First-principles data

Within MACE-MPA-0+D3(BJ) (machine-learned potential), Al2PAs [R3m] (on the lattice of Ga2PAs) is found to have a C44 of 34.37 GPa, a Poisson's ratio (Voigt–Reuss–Hill average) of 0.319, a longitudinal acoustic velocity (polycrystalline average) of 6.853 km/s, a transverse sound velocity v_t of the polycrystalline aggregate of 3.532 km/s and an elastic-constant Debye temperature T_D of 423.4 K.
Within MACE-MPA-0 (machine-learned potential), TiAlSc2O6 [#155] is found to have a C44 of 54.73 GPa, a Poisson's ratio (Voigt–Reuss–Hill average) of 0.361, a longitudinal acoustic velocity (polycrystalline average) of 7.496 km/s, a transverse sound velocity v_t of the polycrystalline aggregate of 3.491 km/s and an elastic-constant Debye temperature T_D of 515.7 K.